Computed values

We ran scalar-relativistic r2SCAN on an isolated neutral V–Cu atom pair (lowest electronic state found, relative to the separated-atom limit) (remark: not checked against measurements) and found that its V(r = 0.2 Å) is 12066.9 eV, its V(r = 0.25 Å) is 7316.0 eV, its V(r = 0.3 Å) is 4711.3 eV, its V(r = 0.35 Å) is 3205.4 eV, its V(r = 0.4 Å) is 2281.3 eV and its V(r = 0.45 Å) is 1616.5 eV.

We ran scalar-relativistic PBE0 on an isolated neutral B–Kr atom pair (lowest electronic state found, relative to the separated-atom limit) (remark: not checked against measurements) and found that its V(r = 0.9 Å) is 68.40 eV, its V(r = 1 Å) is 44.54 eV, its V(r = 1.1 Å) is 28.94 eV, its V(r = 1.2 Å) is 18.88 eV, its V(r = 1.3 Å) is 12.43 eV and its V(r = 1.4 Å) is 8.312 eV.

When an isolated neutral Sn–Au atom pair (lowest electronic state found, relative to the separated-atom limit) is calculated with scalar-relativistic CCSD(T) (remark: not checked against measurements), the V(r = 1.5 Å) is 35.70 eV, the V(r = 1.6 Å) is 21.84 eV, the V(r = 1.8 Å) is 6.918 eV, the V(r = 2 Å) is 0.665 eV, the V(r = 2.2 Å) is -1.795 eV and the V(r = 2.4 Å) is -2.587 eV.

We ran scalar-relativistic MP2 on an isolated neutral P–Kr atom pair (lowest electronic state found, relative to the separated-atom limit) (remark: not checked against measurements) and found that its V(r = 3 Å) is 0.271 eV, its V(r = 3.25 Å) is 0.109 eV and its V(r = 3.5 Å) is 0.035 eV.

We ran scalar-relativistic LDA on an isolated neutral Ni–Te atom pair (lowest electronic state found, relative to the separated-atom limit) (remark: not checked against measurements) and found that its V(r = 1.3 Å) is 34.75 eV, its V(r = 1.4 Å) is 20.10 eV, its V(r = 1.5 Å) is 10.74 eV, its V(r = 1.6 Å) is 4.718 eV, its V(r = 1.8 Å) is -1.557 eV and its V(r = 2 Å) is -3.859 eV.

We ran scalar-relativistic PBE0 on an isolated pair of neutral Na and Te atoms (lowest electronic state found, relative to the separate atoms) (remark: not checked against measurements) and found that its V(r = 1.3 Å) is 28.04 eV, its V(r = 1.4 Å) is 19.29 eV, its V(r = 1.5 Å) is 13.36 eV, its V(r = 1.6 Å) is 9.181 eV, its V(r = 1.8 Å) is 3.911 eV and its V(r = 2 Å) is 1.052 eV.

When an isolated neutral Te–Bi atom pair (lowest electronic state found, relative to the separated-atom limit) is calculated with scalar-relativistic LDA (remark: not checked against measurements), the V(r = 0.9 Å) is 595.9 eV, the V(r = 1 Å) is 378.1 eV and the V(r = 1.1 Å) is 242.3 eV.

We ran scalar-relativistic PBE0 on an isolated pair of neutral Os atoms (lowest electronic state found, relative to the separate atoms) (remark: not checked against measurements; lacks spin-orbit coupling, which matters here) and found that its V(r = 1.8 Å) is -0.685 eV and its V(r = 2 Å) is -2.834 eV.

We ran scalar-relativistic ωB97M-V on an isolated pair of neutral C and S atoms (lowest electronic state found, relative to the separate atoms) (remark: not checked against measurements) and found that its V(r = 0.07 Å) is 12351.1 eV, its V(r = 0.1 Å) is 7318.8 eV, its V(r = 0.125 Å) is 5148.4 eV, its V(r = 0.2 Å) is 2318.3 eV, its V(r = 0.25 Å) is 1510.5 eV and its V(r = 0.3 Å) is 1017.1 eV.

We ran scalar-relativistic ωB97M-V on an isolated neutral K–Ru atom pair (lowest electronic state found, relative to the separated-atom limit) (remark: not checked against measurements) and found that its V(r = 0.25 Å) is 8845.7 eV, its V(r = 0.3 Å) is 5879.8 eV, its V(r = 0.35 Å) is 4044.8 eV, its V(r = 0.4 Å) is 2804.9 eV, its V(r = 0.45 Å) is 2012.7 eV and its V(r = 0.5 Å) is 1484.8 eV.

We ran scalar-relativistic LDA on an isolated neutral Si–V atom pair (lowest electronic state found, relative to the separated-atom limit) (remark: not checked against measurements) and found that its V(r = 1.6 Å) is 1.126 eV, its V(r = 1.8 Å) is -1.780 eV and its V(r = 2 Å) is -2.753 eV.

When an isolated neutral O–In atom pair (lowest electronic state found, relative to the separated-atom limit) is calculated with scalar-relativistic r2SCAN (remark: not checked against measurements), the V(r = 0.5 Å) is 800.3 eV, the V(r = 0.6 Å) is 443.6 eV, the V(r = 0.7 Å) is 257.3 eV, the V(r = 0.8 Å) is 155.2 eV, the V(r = 0.9 Å) is 95.96 eV and the V(r = 1 Å) is 59.97 eV.